When NH3 adsorbed on Ir(111) precovered with 1.9 (EtCp) per nm² (1.61 nm² cell) is calculated with RPBE//rev-vdW-DF2 (remark: the same calculation in rev-vdW-DF2 missed its lab check on clean surfaces), the adsorption energy (negative if bound) is -0.28 eV.
When the displacement of 2 H2O from aqueous [Ru(H2O)6]³⁺ by one C2H4NO2⁻ anion to form [Ru(C2H4NO2)(H2O)4]²⁺ (ligand, in any protonation state: glycinate) is calculated with r2SCAN-D4/SMD//B3LYP-D4 with no outer waters (remark: the same calculation in ωB97M-V/SMD missed its lab check; the method's mean absolute error on like measurements is 8.8 log units), the log10 of the binding constant at 25 °C is 30.2.
We ran hybrid DFT (HSE06) on the nitrogen vacancy adjacent to interstitial hydrogen in aluminum nitride (charge +1, spin 1/2, about C1 symmetry, nucleus: N with 4 Al at 1.85 to 1.90 Å, 1.85 Å from the atom with the most spin, mean of 2 alike) (remark: this charge is never the stable one) and found that its isotropic ¹⁴N hyperfine coupling a is 14.4 MHz, its axial ¹⁴N hyperfine coupling b (A∥ = a + 2b) is 1.93 MHz, its net spin on the atom (in its Voronoi cell) is 0.041 electrons, its net s spin on the atom (in its PAW sphere) is 0.005 electrons and its net p spin on the atom (in its PAW sphere) is 0.024 electrons.
We ran DFT (r2SCAN) on a zinc-on-gallium antisite in IGZO in #10 (Ga and Zn ordered in rows, charge -1, atom: O with 1 Ga at 1.86 Å and 3 Zn at 1.95 to 2.21 Å, 2.0 Å from the defect) and found that its Bader charge of O (ground state) is -1.29 e and its change in the Bader charge of O (from the perfect crystal) is 0.01 e.
When the P21/c monoclinic phase of ZrO2 with Ca dopants on 3.12% of cation sites and Mo co-dopants on 3.12% (fully relaxed, single Zr30CaMoO64 SQS) is calculated with HSE06 on r2SCAN+rVV10 geometries (remark: not checked against measurements), the highest filled level relative to the polar Pca21 phase's (aligned at the anions) is -0.03 eV and the lowest empty level relative to the polar Pca21 phase's (aligned at the anions) is -0.12 eV.
We ran hybrid DFT (HSE06) on interstitial magnesium in ferroelectric lithium niobate in #161 (remark: a lower state may be missing; the guest may have taken a host atom's site; this method missed its lab check on levels) and found that its zero phonon line (hole capture at charge +1) is 4.60 eV, its relaxation energy (hole capture at charge +1) is 0.81 eV, its mean phonon energy (hole capture at charge +1) is 84 meV, its lower bound on the Huang Rhys factor (hole capture at charge +1) is 9.6, its classical barrier to nonradiative capture (hole capture at charge +1) is 4.42 eV and its emission peak if radiative (hole capture at charge +1) is 3.79 eV.
We ran r2SCAN-D4/SMD//B3LYP-D4 with no outer waters on the aqueous conversion of [Ba(C2H6O7P2)(H2O)6] (distorted capped square antiprismatic, singlet, ligand bound by 1 alcohol OH and 2 phosphoryl O, protonated at coordinated alcohol O and phosphoryl O ×2) to [Ba(C2H6O7P2)(H2O)5] (dodecahedral, singlet, ligand bound by 1 alcohol OH and 2 phosphoryl O, protonated at coordinated alcohol O and phosphoryl O ×2) (balanced by liquid water; ligand, in any protonation state: 1-hydroxyethane-1,1-diphosphonate) (remark: not checked against measurements) and found that its standard Gibbs energy change at 25 °C is 0.1 kJ/mol.
We ran scalar-relativistic ωB97M-V on a two-atom system of uncharged Ar and Xe in free space (pair energy minus the sum of the isolated-atom energies, lowest state found) (remark: the same calculation in r2SCAN missed its lab check on noble gases' repulsion below 80 eV) and found that its interaction energy (2 Å apart) is 8.969 eV, its interaction energy (2.2 Å apart) is 4.989 eV, its interaction energy (2.4 Å apart) is 2.703 eV, its interaction energy (2.6 Å apart) is 1.420 eV, its interaction energy (2.8 Å apart) is 0.717 eV and its interaction energy (3 Å apart) is 0.343 eV.